Simulation summary

Al8Cu4Nd(101) (I4/mmm), half a plane of Al termination above Al and Cu2Al2 by r2SCAN -> work function 4.3 eV